Simulation summary

β-Si3N4(0001) surface with OH and NH densities of 6.0 and 6.0 nm⁻², respectively, reaction N-H* + hexyne → N-(hexyne·H)* (hexyne = 3-hexyne), surface cell area 1.50 nm² by HSE06-D3(BJ)//r²SCAN+rVV10 (remark: r2SCAN+rVV10 missed its lab check on barriers; a higher saddle may lie on the way; an unconfirmed saddle; the slab has a lower form) -> activation barrier (from the adsorbed state) 3.86 eV, transition-state energy (relative to the separated reactants) 3.19 eV
Si(110) surface with its remaining dangling bonds terminated by H, reaction C2H2(g) → C2H2* (addition to dangling bonds; one C atom bonds to each site) at two top atoms that surface each other across a trough (bare Si and bare Si), 1.25 nm² supercell by rev-vdW-DF2//r²SCAN+rVV10 (remark: r2SCAN+rVV10 missed its lab check on barriers; its electronic state is in doubt) -> activation barrier (from the adsorbed state) 0.05 eV, overall barrier (largest rise from any state to a later one) 0.05 eV
clean (100) surface of ZrN, etch step *NH + HCl(g) → Cl (on 1 Zr) + *NH-H (HCl splitting its H-Cl bond; once the site has reacted with 1 HCl), 1.36 nm² supercell by RPBE//r²SCAN+rVV10 (remark: not checked against measurements; a barrierless path may exist; its electronic state is in doubt) -> activation barrier (from the adsorbed state) 0.39 eV
α-cristobalite SiO2(101) surface with a single-silanol density of 4.9 nm⁻², reaction O-Hf(MeCp)2(OMe)* + H2O → O-Hf(MeCp)2(OH)* + MeOH (co-reactant's ligand exchange; following O-H* + Hf(MeCp)2Me(OMe) → O-Hf(MeCp)2(OMe)* + CH4; the grafted Hf is bonded to one O of the surface), 1.63 nm² supercell by HSE06-D3(BJ)//r²SCAN+rVV10 (remark: r2SCAN+rVV10 missed its lab check on barriers; a higher saddle may lie on the way) -> activation barrier (from the adsorbed state) 1.48 eV, transition-state energy (relative to the separated reactants) 0.73 eV, reverse barrier (from the adsorbed products) 0.77 eV
otherwise hydrogen-terminated 4H-SiC(0001) surface with steps one bilayer high, reaction SiH2Cl2(g) → SiHCl2* + H* (dissociative adsorption; SiHCl2 goes to the C atom and H to the Si atom) at an atom of a step's edge and the lower terrace's nearest (bare C and bare Si), 2.62 nm² supercell by r²SCAN+rVV10 (remark: this method missed its lab check on barriers; a barrierless path may exist; a lower path may exist) -> activation barrier (from the adsorbed state) 0.05 eV, transition-state energy (relative to the separated reactants) -0.33 eV, reverse barrier 2.93 eV, overall barrier (largest rise from any state to a later one) 0.05 eV
hydroxylated monoclinic HfO2(-111) with 2.3×10¹⁴ cm⁻² terminal and 2.3×10¹⁴ cm⁻² bridging OH groups, reaction O-H* + (O)2Hf(C5H5)(NMe2)* → (O)3Hf(C5H5)* + HNMe2 (later ligand exchange; following O-H* + HfCp(NMe2)3 → O-Hf(C5H5)(NMe2)2* + HNMe2 and then O-H* + O-Hf(C5H5)(NMe2)2* → (O)2Hf(C5H5)(NMe2)* + HNMe2; the grafted Hf is bonded to three O of the surface), 1.31 nm² supercell by HSE06-D3(BJ)//r²SCAN+rVV10 (remark: r2SCAN+rVV10 missed its lab check on barriers) -> activation barrier 1.43 eV, reverse barrier (from the adsorbed products) 1.28 eV, overall barrier (largest rise from any state to a later one, desorption included) 1.50 eV
bare TiN(100) slab, reaction PhSH → SPh* + H* (by S-H scission, on the surface's metal atoms; PhSH = benzenethiol), surface cell area 1.16 nm² by r²SCAN+rVV10 (remark: this method missed its lab check on barriers; a structure isn't fully relaxed) -> activation barrier (from the adsorbed state) 0.32 eV, transition-state energy (relative to the separated reactants) -0.88 eV
amorphous Al2O3 surface with an OH density of 7.2 nm⁻², reaction PH3 → PH2* + H*, surface cell area 1.11 nm² by rev-vdW-DF2//r²SCAN+rVV10 (remark: r2SCAN+rVV10 missed its lab check on barriers; includes a surface proton's move; one patch of a glass that a learned potential made; the slab has a lower form) -> activation barrier (from the adsorbed state) 2.24 eV